Calculated properties

- Ca2MgS3 in P-3m1, trigonal: DFT-r2SCAN static dielectric constant 12
- Ga2AlBP4 in I-42m, tetragonal: DFT-r2SCAN static dielectric constant 11
- Ruddlesden-Popper Ba2ZrO4 in I4/mmm, tetragonal, (001) plane strained biaxially by -4.5%, remaining dimensions unchanged: DFT-PBEsol static dielectric constant 29
- GaAlSe3 in Cc, on the lattice of GaAlS3: DFT-PBEsol static dielectric constant 12